{"formula": "orthorhombic Ag1 In3 Sb2 Te2", "sg": "Cmm2, #35", "case": "(0 2 1)-oriented surface", "xc": "r2SCAN+rVV10", "remark": "may be polar", "γ_surf [J/m²]": 0.5}
{"formula": "triclinic Fe9 Mn3 Rh1", "sg": "P1, #1", "case": "(0 2 1)-oriented surface", "xc": "r²SCAN", "γ_surf [J/m²]": 2.3}
{"formula": "monoclinic Co5 Fe4 Ge1", "sg": "C2/m, #12", "case": "(1 0 1)-oriented surface", "xc": "r²SCAN", "γ_surf [J/m²]": 2.4}
{"formula": "cubic Gd2 O7 Ti2", "sg": "Fd-3m, #227", "case": "(1 1 0)-oriented surface", "xc": "r²SCAN", "γ_surf [J/m²]": 1.2}
{"formula": "cubic Cd3 Hg1 Te4", "sg": "P-43m, #215", "case": "(1 0 0)-oriented surface", "xc": "r2SCAN+rVV10", "γ_surf [J/m²]": 0.4}
{"formula": "PbIF", "sg": "P4/nmm", "case": "(001) surface", "xc": "r2SCAN+rVV10", "γ_surf [J/m²]": 0.1}
{"formula": "monoclinic Hf2 N3 Y1", "sg": "C2/m, #12", "case": "(1 3 1)-oriented surface", "xc": "r²SCAN", "γ_surf [J/m²]": 1.5}
{"formula": "tetragonal Hf3 Ru4 Ta1", "sg": "P4/mmm, #123", "case": "(1 1 0)-oriented surface", "xc": "r²SCAN", "γ_surf [J/m²]": 2.3}
{"formula": "tetragonal Cd1 Ge7 In16 Te32", "sg": "I-4, #82", "case": "(1 1 2)-oriented surface", "xc": "PBEsol", "remark": "may be polar", "γ_surf [J/m²]": 0.3}
{"formula": "K4ZnP2", "sg": "R-3m", "case": "(10-11) surface", "xc": "r²SCAN", "γ_surf [J/m²]": 0.2}
{"formula": "V2MoRe", "sg": "Fm-3m", "case": "(311) surface", "xc": "r²SCAN", "γ_surf [J/m²]": 3.6}
{"formula": "orthorhombic Ag2 Ca3 Cu1", "sg": "Pnma, #62", "case": "(2 0 1)-oriented surface", "xc": "r2SCAN+rVV10", "γ_surf [J/m²]": 0.8}
{"formula": "orthorhombic Cs1 Hg1 Sc1 Te3", "sg": "Cmcm, #63", "case": "(1 1 0)-oriented surface", "xc": "r2SCAN+rVV10", "γ_surf [J/m²]": 0.4}
{"formula": "half-Heusler ErAuPb", "case": "(1 0 0)-oriented surface", "xc": "r²SCAN", "γ_surf [J/m²]": 1.1}
{"formula": "cubic Rh1 Ru1 Sc2", "sg": "Fm-3m, #225", "case": "(1 1 1)-oriented surface", "xc": "r2SCAN+rVV10", "γ_surf [J/m²]": 2.4}
{"formula": "As2O5", "sg": "P212121", "case": "(001) surface", "xc": "r²SCAN", "γ_surf [J/m²]": 0.8}
{"formula": "hexagonal Dy1 H1 I2", "sg": "P6_3/mmc, #194", "case": "(0001)-oriented surface", "xc": "r2SCAN+rVV10", "γ_surf [J/m²]": 0.1}
{"formula": "monoclinic Al10 O16 Zn1", "sg": "Cm, #8", "case": "(2 0 -3)-oriented surface", "xc": "r²SCAN", "remark": "may be polar", "γ_surf [J/m²]": 1.8}
{"formula": "tetragonal Al3 Co4 Fe1", "sg": "P4/mmm, #123", "case": "(1 0 3)-oriented surface", "xc": "RPBE", "γ_surf [J/m²]": 2.1}
{"formula": "rhombohedral Bi1 O3 Sr1", "sg": "R3, #146", "case": "(01-12)-oriented surface", "xc": "r²SCAN", "γ_surf [J/m²]": 0.6}
{"formula": "Heusler Ni2ZrGa", "case": "(3 1 1)-oriented surface, non-spin-polarized", "xc": "r²SCAN", "γ_surf [J/m²]": 2.0}
{"formula": "rhombohedral Co6 Fe1", "sg": "R-3, #148", "case": "(11-20)-oriented surface", "xc": "r²SCAN", "γ_surf [J/m²]": 2.7}
{"formula": "monoclinic Cu2 Te3 Zr1", "sg": "C2/m, #12", "case": "(1 0 0)-oriented surface", "xc": "PBEsol", "γ_surf [J/m²]": 0.3}
{"formula": "YGaGe", "sg": "P63/mmc", "case": "(10-12) surface", "xc": "r²SCAN", "γ_surf [J/m²]": 0.7}
{"formula": "monoclinic Ba1 O5 Ti2", "sg": "C2, #5", "case": "(2 0 1)-oriented surface", "xc": "r²SCAN", "γ_surf [J/m²]": 1.0}
{"formula": "orthorhombic Ca2 Ga3 Pd4", "sg": "Cmce, #64", "case": "(0 1 0)-oriented surface", "xc": "r²SCAN", "γ_surf [J/m²]": 1.1}
{"formula": "cubic Hg1 Se4 Zn3", "sg": "P-43m, #215", "case": "(3 1 0)-oriented surface", "xc": "r2SCAN+rVV10", "remark": "perhaps lowered by a distortion", "γ_surf [J/m²]": 0.6}
{"formula": "γ-Cu5Zn8", "case": "(2 1 1)-oriented surface", "xc": "PBEsol", "γ_surf [J/m²]": 1.6}
{"formula": "monoclinic Mn1 O32 Y15", "sg": "Cm, #8", "case": "(1 2 0)-oriented surface", "xc": "r²SCAN", "γ_surf [J/m²]": 0.9}
{"formula": "hexagonal La1 Pt4 Zn6", "sg": "P-6m2, #187", "case": "(30-31)-oriented surface", "xc": "r²SCAN", "γ_surf [J/m²]": 1.2}
{"formula": "orthorhombic As4 Ba3 Pt4", "sg": "Immm, #71", "case": "(0 1 5)-oriented surface", "xc": "r²SCAN", "γ_surf [J/m²]": 0.7}
{"formula": "tetragonal Cd1 Ge2 Mg1 P4", "sg": "I-4, #82", "case": "(1 1 0)-oriented surface", "xc": "r²SCAN", "γ_surf [J/m²]": 0.8}